DFT results

DFT-r2SCAN predicts that Ca2Cu2Ga3 [C2/m] has a nearest neighbours (Cu–Ga) of 2.46 Å and a nearest neighbours (Ca–Cu) of 2.94 Å.
DFT-r2SCAN predicts that V$_{12}$WSi$_3$ [Pmmm, orthorhombic] has a nearest neighbours (V–V) of 2.28 Å, a nearest neighbours (V–Si) of 2.60 Å and a nearest neighbours (V–W) of 2.64 Å.
DFT-r2SCAN gives EuB$_2$Se$_4$ [I422, tetragonal] a nearest neighbours (B–Se) of 2.07 Å and a nearest neighbours (Eu–Se) of 3.18 Å.
DFT-r2SCAN predicts that Li5TcN4 [Pmmn] has a nearest neighbours (Tc–N) of 1.80 Å and a nearest neighbours (Li–N) of 2.04 Å.
r2SCAN+rVV10 gives Pr$_3$Au$_3$Bi$_4$ [I$\bar{4}$3d, cubic] a nearest neighbours (Au–Bi) of 2.89 Å and a nearest neighbours (Pr–Au) of 3.14 Å.
r2SCAN+rVV10 predicts that Y$_3$In$_3$ZrSe$_8$ [R$\bar{3}$m, rhombohedral] has a nearest neighbours (Zr–Se) of 2.73 Å, a nearest neighbours (Y–Se) of 2.84 Å and a nearest neighbours (In–Se) of 3.20 Å.
DFT-r2SCAN gives La4FeGa [P-1] a nearest neighbours (Fe–Fe) of 2.48 Å, a nearest neighbours (La–Fe) of 2.93 Å and a nearest neighbours (La–Ga) of 3.10 Å.
DFT-r2SCAN predicts that Na$_3$Sc$_2$ZrS$_6$ [C2/m, monoclinic] has a nearest neighbours (Zr–S) of 2.60 Å, a nearest neighbours (Sc–S) of 2.61 Å and a nearest neighbours (Na–S) of 2.84 Å.
DFT-r2SCAN predicts that Ba$_2$Eu$_2$ZnPtO$_8$ [Pnma, orthorhombic] has a nearest neighbours (Zn–O) of 1.93 Å, a nearest neighbours (Pt–O) of 2.02 Å, a nearest neighbours (Eu–O) of 2.30 Å and a nearest neighbours (Ba–O) of 2.62 Å.
r2SCAN+rVV10 predicts that Na$_3$Y$_2$BiSe$_6$ [C2/m, monoclinic] has a nearest neighbours (Y–Se) of 2.87 Å, a nearest neighbours (Bi–Se) of 2.93 Å and a nearest neighbours (Na–Se) of 2.97 Å.
DFT-r2SCAN gives ordered Na$_{1.5}$Li$_{0.5}$ZnH$_4$ [P$\bar{3}$m1, trigonal] a nearest neighbours (Zn–H) of 1.58 Å, a nearest neighbours (Li–H) of 1.95 Å and a nearest neighbours (Na–H) of 2.14 Å.
DFT-r2SCAN gives Ti$_4$VMn [C2/m, monoclinic] a nearest neighbours (Ti–V) of 2.65 Å and a nearest neighbours (Ti–Mn) of 2.73 Å.